{"compound": "Y2NiGe3", "space_group": "P6/mmm", "method": "HISS", "average DOS within approximately ±0.4 eV of the Fermi level [states/eV per atom]": 0.268}
{"compound": "Mg₃YNi₈", "space_group": "#160", "method": "MGGAC", "average DOS within approximately ±0.4 eV of the Fermi level [states/eV per atom]": 0.845}
{"compound": "YPd₈Ga₄", "space_group": "#12", "system": "mercury atom occupying a gallium lattice site, 1 in 8", "method": "HISS", "average DOS within approximately ±0.4 eV of the Fermi level [states/eV per atom]": 0.301}
{"compound": "Sc₂InS₄", "space_group": "#141", "method": "r²SCAN", "average DOS within approximately ±0.4 eV of the Fermi level [states/eV per atom]": 0.396}
{"compound": "mitrofanovite Pt₃Te₄", "method": "r²SCAN", "average DOS within approximately ±0.4 eV of the Fermi level [states/eV per atom]": 0.316}
{"compound": "BaGa₃Al₄", "space_group": "#123", "system": "lanthanum atom occupying a barium lattice site, 1 in 4", "method": "r²SCAN+SOC", "average DOS within approximately ±0.4 eV of the Fermi level [states/eV per atom]": 0.261}
{"compound": "Ir₃Si", "space_group": "#140", "system": "rhodium atom occupying an iridium lattice site (13-fold site), 16.7% Rh", "method": "HSE06", "average DOS within approximately ±0.4 eV of the Fermi level [states/eV per atom]": 0.416}
{"compound": "LaPtGeSi", "space_group": "P21/m", "method": "PBEsol", "average DOS within approximately ±0.4 eV of the Fermi level [states/eV per atom]": 0.365}
{"compound": "Pt2Si", "space_group": "P31m", "system": "Ta substituting for Pt (4-fold site), 1 in 18", "method": "HSE06", "average DOS within approximately ±0.4 eV of the Fermi level [states/eV per atom]": 0.239}
{"compound": "Ru4Co5", "space_group": "I4/mmm", "method": "TM", "remark": "doubtful", "average DOS within approximately ±0.4 eV of the Fermi level [states/eV per atom]": 1.308, "spin polarization P close to the Fermi level [%]": -4.85, "largest single-site spin moment (m_max) [μ_B]": 0.932}
{"compound": "Nb2VPd9", "space_group": "P4/mmm", "system": "neutral Nb vacancy, 24-atom cell", "method": "PBEsol", "average DOS within approximately ±0.4 eV of the Fermi level [states/eV per atom]": 0.670, "spin polarization P close to the Fermi level [%]": 47.92, "total spin magnetic moment of the cell [μ_B]": 2.484, "largest single-site spin moment (m_max) [μ_B]": 1.578}
{"compound": "In2GaTe2Se", "space_group": "I4mm", "system": "neutral Te-on-Ga antisite, 30-atom cell", "method": "HSEsol", "average DOS within approximately ±0.4 eV of the Fermi level [states/eV per atom]": 0.351}
{"compound": "CaAg₂", "space_group": "#74", "system": "neutral silver vacancy, 24-atom cell", "method": "HSE12", "average DOS within approximately ±0.4 eV of the Fermi level [states/eV per atom]": 0.348}
{"compound": "SrRh₂Sn₂", "space_group": "#67", "system": "antimony atom occupying a tin lattice site (5-fold site), 1 in 12", "method": "r²SCAN", "average DOS within approximately ±0.4 eV of the Fermi level [states/eV per atom]": 0.575}
{"compound": "Pt₅AgSi", "space_group": "#123", "method": "rMS-RPBEl", "average DOS within approximately ±0.4 eV of the Fermi level [states/eV per atom]": 0.725}
{"compound": "Mn₃Ga", "space_group": "#11", "system": "germanium atom occupying a gallium lattice site, 1 in 8", "method": "PBEsol", "remark": "doubtful", "average DOS within approximately ±0.4 eV of the Fermi level [states/eV per atom]": 1.024, "spin polarization P close to the Fermi level [%]": 1.05, "largest single-site spin moment (m_max) [μ_B]": 2.195}
{"compound": "Ca6TaO8", "space_group": "I4/mmm", "system": "F substituting for O (6-fold site), 1 in 16", "method": "PBEsol", "average DOS within approximately ±0.4 eV of the Fermi level [states/eV per atom]": 0.322}
{"compound": "TiPt₈", "space_group": "#139", "system": "gold atom occupying a platinum lattice site (next to 11 Pt and 1 Ti), 6.25% Au", "method": "HSE06", "average DOS within approximately ±0.4 eV of the Fermi level [states/eV per atom]": 0.630}
{"compound": "paramontroseite VO₂", "system": "chlorine atom occupying an oxygen lattice site (site 1 of 2), 1 in 16", "method": "r²SCAN", "average DOS within approximately ±0.4 eV of the Fermi level [states/eV per atom]": 0.396, "spin polarization P close to the Fermi level [%]": 99.79, "total spin magnetic moment of the cell [μ_B]": 9, "largest single-site spin moment (m_max) [μ_B]": 1.363}
{"compound": "La2Pd3Ga4Sn", "space_group": "P-4m2", "system": "neutral H interstitial, 30-atom cell", "method": "MS1", "average DOS within approximately ±0.4 eV of the Fermi level [states/eV per atom]": 0.476}
{"compound": "PtAs", "space_group": "#164", "system": "copper atom occupying a platinum lattice site, 1 in 18", "method": "HSE12s", "average DOS within approximately ±0.4 eV of the Fermi level [states/eV per atom]": 0.324}
{"compound": "HfB2", "space_group": "P-3m1", "system": "Al substituting for B, 1 in 36", "method": "HSE06", "average DOS within approximately ±0.4 eV of the Fermi level [states/eV per atom]": 0.081}
{"compound": "Nb₄Pd₈TlInGa₂", "space_group": "#69", "method": "AM05", "average DOS within approximately ±0.4 eV of the Fermi level [states/eV per atom]": 0.674}
{"compound": "TiCu₃S₄", "space_group": "#215", "system": "neutral titanium vacancy, 32-atom cell", "method": "GAM", "average DOS within approximately ±0.4 eV of the Fermi level [states/eV per atom]": 0.678}